Simulation summary

| formula | symmetry | theory | result |
|---|---|---|---|
| CoHf2P4Sr | C2/m | r2SCAN meta-GGA | density 6.65 g/cm³; energy above competing phases 99 meV/atom; cohesive energy 5.19 eV/atom; states at Fermi level 0.34 per eV per atom |
| KOsBeH7 | P1 | r2SCAN meta-GGA | density 3.67 g/cm³; energy above competing phases -56 meV/atom; cohesive energy 3.15 eV/atom |
| CMg | P3 | r²SCAN+rVV10 | energy of formation 0.06 eV per atom |
| PtSi2P4 | P2/m | r²SCAN+rVV10 | volume 19.1 Å³ per atom |
| AgF7Sr2 | C2/c | r2SCAN meta-GGA | energy of formation -3.03 eV per atom |
| Cu5NbO25Ta4Ti5 | P21 | r2SCAN meta-GGA | shear modulus 37 GPa; Young's modulus 95 GPa |
| AuMoNbV | P4/nmm | DFT (PBEsol) | net moment 0.00 μB per atom |
| MoO4Sn2 | Pbam | r²SCAN+rVV10 | net moment 0.00 μB per atom |